crystal & symmetry & case & functional & remark & result \\
\hline
Ag1 Cu2 Pt1 & I4/mmm & - & PBEsol & - & near-Fermi-level density of states (DOS, window half-width ≈ 0.2 eV) 0.277 states/eV per atom; Fermi-surface average of vF 8.681 10⁵ m/s; G_VRH 53.64 GPa; Hill-averaged Young's modulus 146.5 GPa; C11 259.5 GPa; C12 120.3 GPa \\
La2 Sn1 Y1 & P4/mmm & - & PBEsol & - & near-Fermi-level density of states (DOS, window half-width ≈ 0.2 eV) 1.268 states/eV per atom; Fermi-surface average of vF 3.018 10⁵ m/s; G_VRH 30.54 GPa; Hill-averaged Young's modulus 76.05 GPa; C11 75.93 GPa; C12 27.81 GPa \\
Ba1 P2 Ru2 & I4/mmm & - & TM & - & near-Fermi-level density of states (DOS, window half-width ≈ 0.2 eV) 0.325 states/eV per atom \\
Ge1 Ru1 Ta1 & P-6m2 & - & HSE12s & - & near-Fermi-level density of states (DOS, window half-width ≈ 0.2 eV) 0.369 states/eV per atom; Fermi-surface average of vF 7.646 10⁵ m/s \\
HfTaMo4 & Cmmm & on the lattice of TiTaMo4 & PBEsol & - & near-Fermi-level density of states (DOS, window half-width ≈ 0.2 eV) 0.505 states/eV per atom; isotropically averaged Drude plasma energy 7.119 eV; orientation-averaged ρλ product 7.908 10⁻¹⁶ Ω m² \\
Pt3Cu & I4/mmm & - & HSE06 & - & near-Fermi-level density of states (DOS, window half-width ≈ 0.2 eV) 0.911 states/eV per atom; Fermi-surface average of vF 3.415 10⁵ m/s \\
Y4GaPS2 & P2/m & - & r²SCAN+SOC & - & near-Fermi-level density of states (DOS, window half-width ≈ 0.2 eV) 0.225 states/eV per atom \\
Ir1 Sc1 Si3 & I4mm & - & OFR2 & - & near-Fermi-level density of states (DOS, window half-width ≈ 0.2 eV) 0.294 states/eV per atom \\
C1 Ge5 Si2 & Cmm2 & - & rSCAN & - & near-Fermi-level density of states (DOS, window half-width ≈ 0.2 eV) 0.056 states/eV per atom \\
Cs3 F1 O4 & I4/mmm & same cell size and shape as Rb3O4F & AM05 & - & near-Fermi-level density of states (DOS, window half-width ≈ 0.2 eV) 1.127 states/eV per atom \\
B1 Ir1 & Pnma & - & r²SCAN & - & near-Fermi-level density of states (DOS, window half-width ≈ 0.2 eV) 0.104 states/eV per atom \\
Sn1 V2 & I4/mmm & (100) in-plane biaxial strain of -1% & r²SCAN+SOC & - & near-Fermi-level density of states (DOS, window half-width ≈ 0.2 eV) 0.625 states/eV per atom; Fermi-surface average of vF 3.347 10⁵ m/s; energy difference ΔE with respect to the unstrained lattice 2.254 meV atom⁻¹; average in-plane normal stress (+ tensile, − compressive) -2.396 GPa \\
Ti2VSi2 & P4/mbm & +1% uniaxial strain along [110] & optB86b-vdW & - & near-Fermi-level density of states (DOS, window half-width ≈ 0.2 eV) 0.565 states/eV per atom \\
LaMo2Si2C & P4/mmm & - & r²SCAN & - & near-Fermi-level density of states (DOS, window half-width ≈ 0.2 eV) 0.443 states/eV per atom; isotropically averaged Drude plasma energy 3.776 eV; intraband plasma energy for polarisation parallel to the basal plane 3.910 eV; intraband plasma frequency ωp (E ∥ c) 3.492 eV; orientation-averaged ρλ product 15.93 10⁻¹⁶ Ω m²; bulk resistivity × MFP, basal plane 15.33 10⁻¹⁶ Ω m² \\
TaRhPt & P63/mmc & - & LDA & - & near-Fermi-level density of states (DOS, window half-width ≈ 0.2 eV) 0.648 states/eV per atom \\
Pt3 Rh1 & Pm-3m & - & PBEsol & - & near-Fermi-level density of states (DOS, window half-width ≈ 0.2 eV) 1.765 states/eV per atom; Fermi-surface average of vF 3.561 10⁵ m/s \\
Cu1 Pt1 Rh1 Ta1 & F-43m & - & AM05 & - & near-Fermi-level density of states (DOS, window half-width ≈ 0.2 eV) 0.742 states/eV per atom; Fermi-surface average of vF 3.629 10⁵ m/s \\
Nb2 V1 Zn1 & P4/mmm & - & r²SCAN & - & near-Fermi-level density of states (DOS, window half-width ≈ 0.2 eV) 0.834 states/eV per atom; Fermi-surface average of vF 3.365 10⁵ m/s \\
In1 Ti3 & I4/mmm & uniaxial strain ε = -1% along [001] & LDA (VWN) & - & near-Fermi-level density of states (DOS, window half-width ≈ 0.2 eV) 1.020 states/eV per atom; Fermi-surface average of vF 2.288 10⁵ m/s \\
Ni7Cu & Fm-3m & - & r²SCAN & doubtful & near-Fermi-level density of states (DOS, window half-width ≈ 0.2 eV) 1.093 states/eV per atom \\
C1 N2 Nb1 Ta2 & Pm & - & PBEsol & - & near-Fermi-level density of states (DOS, window half-width ≈ 0.2 eV) 0.228 states/eV per atom; G_VRH 171.5 GPa; Hill-averaged Young's modulus 432.9 GPa; isotropically averaged Drude plasma energy 3.642 eV; orientation-averaged ρλ product 19.83 10⁻¹⁶ Ω m²; isotropic Poisson ratio (VRH) 0.262 \\
Hf1 N2 Ti1 & Pmma & same cell size and shape as HfMoN2 & PBEsol & - & near-Fermi-level density of states (DOS, window half-width ≈ 0.2 eV) 0.404 states/eV per atom \\
N4 Ru1 Ti2 Zr1 & R3m & - & LDA & - & near-Fermi-level density of states (DOS, window half-width ≈ 0.2 eV) 0.254 states/eV per atom \\
χ-WCo3 & - & uniaxial ε_[0001] = -3%, ε⊥ = 0 & HSE06 & - & near-Fermi-level density of states (DOS, window half-width ≈ 0.2 eV) 0.251 states/eV per atom; spin polarisation in the vicinity of the Fermi level -7.55 %; largest atomic spin magnetic moment 1.111 μ_B \\
Sr2AgAuNi2Si4 & C222 & - & rev-vdW-DF2 & - & near-Fermi-level density of states (DOS, window half-width ≈ 0.2 eV) 0.555 states/eV per atom \\
Pd5 Pt3 & R-3m & same cell size and shape as Pt3Ag5 & PBEsol & doubtful & near-Fermi-level density of states (DOS, window half-width ≈ 0.2 eV) 2.199 states/eV per atom \\
Si1 Zn2 & Fm-3m & - & LDA & - & near-Fermi-level density of states (DOS, window half-width ≈ 0.2 eV) 0.218 states/eV per atom; Fermi-surface average of vF 10.21 10⁵ m/s; G_VRH 23.24 GPa; Hill-averaged Young's modulus 64.15 GPa; C11 110.9 GPa; C12 78.59 GPa \\
WNi2Au & P4/mmm & on the lattice of WNi2Cu & r²SCAN & - & near-Fermi-level density of states (DOS, window half-width ≈ 0.2 eV) 0.508 states/eV per atom; Fermi-surface average of vF 4.942 10⁵ m/s; isotropically averaged Drude plasma energy 6.226 eV; intraband plasma energy for polarisation parallel to the basal plane 6.516 eV; intraband plasma frequency ωp (E ∥ c) 5.602 eV; orientation-averaged ρλ product 8.086 10⁻¹⁶ Ω m² \\
Ag2 Zn1 Zr2 & I4/mmm & - & N12 & - & near-Fermi-level density of states (DOS, window half-width ≈ 0.2 eV) 0.916 states/eV per atom \\
Li2AuSi & F-43m & - & optB86b-vdW & - & near-Fermi-level density of states (DOS, window half-width ≈ 0.2 eV) 0.258 states/eV per atom; Fermi-surface average of vF 9.587 10⁵ m/s \\
C1 Mo1 Ti1 & R-3m & - & SG4 & - & near-Fermi-level density of states (DOS, window half-width ≈ 0.2 eV) 0.841 states/eV per atom \\
C2 Hf1 Nb1 & R3m & - & TM & - & near-Fermi-level density of states (DOS, window half-width ≈ 0.2 eV) 0.511 states/eV per atom; Fermi-surface average of vF 3.036 10⁵ m/s \\